DFT results

Compound	Symmetry	Case	observed	Method	Remark	Conduction band minimum below the vacuum level [eV]
galena (PbS)	Fm-3m	(001) surface, 8.9 Å film	PbS (Fm-3m): electron affinity 4.6 eV (300 K)	TPSS	-	3.36
LuN (lutetium nitride)	Fm-3m, #225	(0 0 1) face, 11.9 Å thick film	-	GGA-PBE	-	3.07
SnGeSb4Se8	-	sheet	-	LDA	doubtful	5.43
Al2O3 (alumina)	-	(0001) film, approx. thickness 9 Å, Ga instead of the outermost Al	-	GGA-PBEsol	-	2.44
(1 0 0) BaBiO2Br surface	I4mm, #107	8.1 Å thick film	-	PBE+D3(BJ)	-	2.92
(0 0 1) AgAsO2 surface	C2, #5	6.3 Å thick film	-	GGA-PBEsol	-	2.94
(1 0 0) Mg4Zn3O7 surface	C2/m, #12	9.5 Å thick film	-	HSE06@PBE	-	2.39
(0 1 0) Be3ZnO4 surface	Amm2, #38	17.0 Å thick film	-	GGA-PBE	-	4.05
(10-10) Al6C3SeS2 surface	P31m, #157	5.2 Å thick film	-	GGA-PBE	-	3.53
(11-20) InAlPSb surface	P3m1, #156	8.5 Å thick film	-	r2SCAN+D3(BJ)	-	3.93
(0 1 0) Mg2ZnO3 surface	Immm, #71	8.6 Å thick film	-	r2SCAN+rVV10	-	2.06
(1 0 0) ordered Sn0.5Ge0.5O2 surface	Cmmm, #65	6.5 Å thick film	-	GGA-PBEsol	-	7.02
(11-20) ordered Ga0.5Al0.5As surface	P3m1, #156	6.0 Å thick film	-	GGA-PBE	-	4.52
ordered HfSe1.5S0.5	-	sheet	-	LDA	-	5.34
(0 1 0) M'-type lutetium tantalate surface	-	10.8 Å thick film	-	r²SCAN	-	3.47
(1 1 0) beta-yttrium disilicate surface	C2/m, #12	10.8 Å thick film	-	GGA-PBEsol	-	2.14
α-tin monoxide	-	sheet, 5 monolayers	SnO (P4/nmm): electron affinity 3.8 eV (printed film about 4 nm thick, UPS)	r2SCAN+D3(BJ)	-	3.99
BiAsSe2Te	R3m, #160	sheet, 3 monolayers	-	PBE+D3(BJ)	doubtful	5.03
MgGeAs2 (magnesium germanium arsenide)	I-42d, #122	(1 1 0) face, 10.6 Å thick film	-	r²SCAN	-	4.33
ZrPtS2Se2	Pm, #6	sheet, 2 monolayers	-	r2SCAN+rVV10	doubtful	5.53
InTe (indium monotelluride)	-	neutral missing Te atom (V_{Te}) in a sheet, 36-atom simulation cell	-	PBE0@PBE	doubtful	4.08
ZnWO4 (zinc tungstate)	C2/c, #15	sheet, 3 monolayers	-	vdW-DF-cx	-	4.55
Sc2SeTe2	-	sheet	-	r2SCAN+rVV10	-	4.74
MgV2O6 (magnesium metavanadate)	C2/m, #12	(0 1 0) face, 6.9 Å thick film	-	LAK	-	4.73